Calculated properties

With CHGNet 0.3.0 (machine-learned potential), we obtain for rhombohedral ScGaAl₂O₆ (R3) (+4.5% biaxial strain in the (0001) plane) a volume of 10.3 Å³/atom.